Computed values

Q: What does PBEsol+DMFT give for tetragonal AlCoMn (space group I4mm, no. 107)?
A: The largest long-lived d-shell local moment in the paramagnetic state is 2.307 μB and the instantaneous d-shell moment (maximum over sites) is 2.843 μB.

Q: What does PBEsol+DMFT give for L12 CoPt<sub>3</sub> (under uniaxial strain of -1% in the [001] direction)?
A: The largest long-lived d-shell local moment in the paramagnetic state is 1.676 μB, the instantaneous d-shell moment (maximum over sites) is 1.944 μB and the quasi-particle mass in units of the bare band mass is 3.390.